Simulation summary

Q: What does DFT (r2SCAN) give for orthorhombic lanthanum nickel manganite (Pmma)?
A: The enthalpy of formation is -2.8 eV/atom.

Q: What does r2SCAN+U give for tetragonal manganese palladium fluoride Mn2PdF6 (P4_2/mnm)?
A: The enthalpy of formation is -2.4 eV/atom.

Task: estimate the DFT (PBE) result for soluble anhydrite (calcium sulphate) (P6_422).
Answer: crystal density 2.47 g/cm^3, energy relative to competing phases -206 meV/atom and energy of cohesion 5.09 eV/atom
As measured, it has a density of 2.58 g/cm³ (α-CaSO4 III (soluble anhydrite)). As measured, CaSO4 (Cmcm) has a cohesive energy of 2887.8 kJ/mol (298.15 K, enthalpy of atomisation at 298 K).

Q: What does DFT (r2SCAN) give for tetragonal Y-Ni-Zn compound YNi2Zn2 (I4/mmm)?
A: The average volume per atom is 16 Å^3/atom.